Formula, Symmetry, Case, Method, Remark, Energy relative to its best terrace site [eV]
cubic Cu, Fm-3m, "atomic iodine adsorbed on the (111) surface, I adsorbed at the close-packed B step (triangular microfacet) of unreconstructed stepped (332) with 11.7 Å wide terraces, coordinated to 2 edge, 2 terrace and 1 step-base Cu, one adsorbate every 7.6 Å along the step", DFT (PBEsol), not checked against measurements, -0.07
Mo, Im-3m, "adsorbed atomic S on the (110) surface, unreconstructed, with the step along [1-11], on the vicinal (5 4 -1) surface with terraces 11.5 Å wide, one S per 8.1 Å of step, with S at the step, bonded to 2 Mo of the step's edge and 1 Mo of the terrace", RPBE on rescaled PBEsol geometries, not checked against measurements, 0.08
TiN, Fm-3m, "adsorbed atomic H on the (100) surface, unreconstructed, with the step along [010], on the vicinal (501) surface with terraces 10.5 Å wide, one H per 8.4 Å of step, with H at the step, bonded to 1 Ti of the step's foot and 1 Ti of the step's edge", r2SCAN+rVV10 on rescaled PBEsol geometries, "not checked against measurements; a single point with large forces left, so relaxing it would change the energy", -1.00
Ir, Fm-3m, "adsorbed atomic H on the (111) surface, unreconstructed, with the B step (close-packed, with a triangular microfacet), on the vicinal (332) surface with terraces 12.5 Å wide, one H per 8.1 Å of step, with H at the step, bonded to 2 Ir of the step's edge", r2SCAN+rVV10 on rescaled PBEsol geometries, not checked against measurements, -0.08